compound & symmetry & method & E_form [eV per atom] \\
\hline
W₄Mo₃ & I4/mmm & r²SCAN & 0.0 \\
Cu₂InAlO₄ & P-3m1 & r²SCAN & -1.7 \\
GaAlSb₂ & P-4m2 & HSEsol & -0.2 \\
C₅N₄ & I-43m & HSE06 & 0.8 \\
Ag₂BeSnSe₄ & I-4 & r²SCAN & -0.5 \\
Na₆CdGe₂ & C2/m & r²SCAN & -0.2 \\
Hf₅N₂ & C2/c & r²SCAN & -1.2 \\
Nb5Si4 & P41212 & r²SCAN & -0.6 \\
BaLaCuSe₃ & Pnma & r2SCAN+rVV10 & -1.9 \\
SrC2O2N2 & Cc & r²SCAN & -1.4 \\
Ti3SnN & Cmcm & r²SCAN & -1.1 \\
lithium cyanamide & I4/mmm & HSE06 & -0.7 \\
Hf₃ZrO₈ & P1 & r²SCAN & -3.8 \\
Hf₂VFeAl₂ & Amm2 & r²SCAN & -0.3 \\
ZrTa2N4 & Cmcm & r²SCAN & -1.4 \\
MnRhGe & Ima2 & r²SCAN & -0.5 \\
ScNbN2 & P63/mmc & r²SCAN & -1.9 \\
LaMgCu₂ & P6₃/mmc & r²SCAN & -0.1 \\
In₂TeSe & P-6m2 & r²SCAN & -0.6 \\
cementite-type Pd₃P & - & GGA-PBEsol & -0.5 \\
NaMg₂F₅ & Cmcm & r²SCAN & -3.6 \\
Hf₂O & Pnnm & r²SCAN & -1.9 \\
Li₂BaGeS₄ & I-42m & HSE06 & -1.4 \\
rubidium tellurite & C2/m & r²SCAN & -1.6 \\